At the r²SCAN level, Mo on Ga's site in CuAu-ordered GaAlAs2 (space group P-4m2) (an ordered alloy) (remark: this charge state isn't settled) shows a Bader charge of the Mo atom (defect charge 0) of 0.83 e and a Bader charge of the Mo atom (defect charge -1) of 0.70 e.
At the r²SCAN+rVV10 level, molybdenum at the indium position (MoIn) in zincblende indium arsenide (space group No. 216) shows a Bader charge of the Mo atom (defect charge +1) of 0.96 e.
According to r²SCAN, molybdenum at a substitutional site (MoGe) in diamond-cubic germanium (space group No. 227) (remark: this charge state isn't settled) has a Bader charge of the Mo atom (defect charge -1) of 0.45 e.
At the r²SCAN+rVV10 level, interstitial Mo in trigonal Te (space group P3121) shows a Bader charge of the Mo atom (defect charge +3) of 0.79 e and a Bader charge of the Mo atom (defect charge +2) of 0.78 e.
According to r²SCAN+rVV10, the added Mo atom (originally bonded to 4 Mo) carrying 5 CO on Mo(110) with an adatom (1.75 nm² cell) (remark: a ligand lies nearer to the terrace than to the adatom; a state may be metastable) has a Bader charge of the Mo atom of 1.38 e, a total Bader charge of the ligands of -4.70 e, an outward displacement of the Mo atom of 0.27 Å and a number of the Mo atom's remaining bonds to the surface of 0.0.
According to r²SCAN, interstitial Mo in C (space group Fd-3m) has a Bader charge of the Mo atom (defect charge +1) of 1.45 e, a Bader charge of the Mo atom (defect charge 0) of 1.34 e and a Bader charge of the Mo atom (defect charge -1) of 1.27 e.